Computed values

Task: estimate the GGA-PBEsol result for MgCdSn2O6 [R3, No. 146] (-1% uniaxial strain parallel to [1-100]).
Answer: hole effective mass (harmonic mean over directions) 2.156 mₑ, strain energy 0.815 meV atom⁻¹ and longitudinal stress in uniaxial tension (+) or compression (−) -2.003 GPa

Task: estimate the GGA-PBEsol result for BST50 [R3m, No. 160] (remark: doubtful).
Answer: hole effective mass (harmonic mean over directions) 1.310 mₑ

Q: What does GFN1-xTB (tight binding) give for silicon carbide [P-6m2, No. 187] (+2% uniaxial strain parallel to [1-100]) (remark: doubtful)?
A: The hole effective mass (harmonic mean over directions) is 2.409 mₑ.
Measurements on unstrained SiC (6H, P63mc) find a hole mass of 1 m_e (single overall value).

Q: What does GGA-PBEsol give for CsLuTi2O6 [Amm2, No. 38]?
A: The hole effective mass (harmonic mean over directions) is 1.520 mₑ.

Task: estimate the GGA-PBE result for Mg2ZnO3 [C2/m, No. 12] (-2% biaxial strain parallel to (010)).
Answer: hole effective mass (harmonic mean over directions) 1.348 mₑ, strain energy 8.811 meV atom⁻¹ and average in-plane normal stress (+ tensile, − compressive) -7.126 GPa

Q: What does r²SCAN give for Cs4CaPb3Br12 [Im-3m]?
A: The hole effective mass (harmonic mean over directions) is 0.303 mₑ.

Q: What does r²SCAN give for Cu2GaAlO4 [C2/m, No. 12] (remark: doubtful)?
A: The hole effective mass (harmonic mean over directions) is 2.343 mₑ.

Task: estimate the GGA-PBEsol result for Ge4SnSiN8 [R3m, No. 160] (+1% biaxial strain parallel to (0001), zero out-of-plane strain).
Answer: hole effective mass (harmonic mean over directions) 0.730 mₑ, strain energy 3.538 meV atom⁻¹ and average in-plane normal stress (+ tensile, − compressive) 5.739 GPa

Task: estimate the GGA-PBEsol result for LiNbO3-type manganese(II) titanate (pressure: 4 GPa) (remark: doubtful).
Answer: hole effective mass (harmonic mean over directions) 4.208 mₑ

Q: What does r2SCAN+D4 give for tetragonal bismuth oxide bromide (+1.5% uniaxial strain parallel to [100]) (remark: doubtful)?
A: The hole effective mass (harmonic mean over directions) is 1.068 mₑ.

Task: estimate the r²SCAN result for HfZrGeSiO8 [P-1].
Answer: hole effective mass (harmonic mean over directions) 1.727 mₑ

Q: What does GGA-PBE give for a sheet of Sn3V2O8 (under an in-plane biaxial strain of +1.2%)?
A: The hole effective mass (harmonic mean over directions) is 1.369 mₑ, the strain energy is 0.354 meV atom⁻¹ and the average in-plane stress σ_2D (+ tensile, − compressive) is 0.326 N/m.

Task: estimate the LDA result for strontium selenide [Fm-3m, No. 225] (shear strain of +1.2% between the [001] and [110] directions).
Answer: hole effective mass (harmonic mean over directions) 0.379 mₑ, strain energy 0.281 meV atom⁻¹ and shear stress σ_s 0.265 GPa

Task: estimate the GGA-PBE result for Sr2ZrSnO6 [Amm2] (remark: doubtful).
Answer: hole effective mass (harmonic mean over directions) 1.405 mₑ

Task: estimate the GGA-PBE result for TiSn2GeO8 [Cmm2, No. 35] (using the HfSn2GeO8 cell parameters).
Answer: hole effective mass (harmonic mean over directions) 1.671 mₑ

Q: What does GGA-PBE give for Li6PbO5 [I4mm, No. 107]?
A: The hole effective mass (harmonic mean over directions) is 1.629 mₑ.

Task: estimate the optB86b-vdW+U result for scandium arsenate [I-4, No. 82] (remark: doubtful).
Answer: hole effective mass (harmonic mean over directions) 3.402 mₑ

Task: estimate the PW91 result for HgNBr [P21/c, No. 14] (pressure: 4 GPa).
Answer: hole effective mass (harmonic mean over directions) 0.396 mₑ

Q: What does GGA-PBEsol give for Zr3TiO8 [P-4m2, No. 115] (remark: doubtful)?
A: The hole effective mass (harmonic mean over directions) is 1.527 mₑ.

Task: estimate the GGA-PBEsol result for InGaAl2N4 [Cm, No. 8] (-2% biaxial strain parallel to (001)).
Answer: hole effective mass (harmonic mean over directions) 0.552 mₑ, strain energy 9.976 meV atom⁻¹ and average in-plane normal stress (+ tensile, − compressive) -6.752 GPa

Task: estimate the rSCAN result for SiGe [P3m1, No. 156].
Answer: hole effective mass (harmonic mean over directions) 0.167 mₑ

Q: What does GGA-PBEsol give for Ba2SrTi3O9 [P4mm, No. 99]?
A: The hole effective mass (harmonic mean over directions) is 1.152 mₑ.

Task: estimate the r2SCAN+rVV10 result for SrSnS3 [P63mc].
Answer: hole effective mass (harmonic mean over directions) 0.647 mₑ

Q: What does LDA give for ZrHf3O8 [Cmmm, No. 65] (shear strain of +3.6% between the [001] and [100] directions)?
A: The hole effective mass (harmonic mean over directions) is 2.304 mₑ.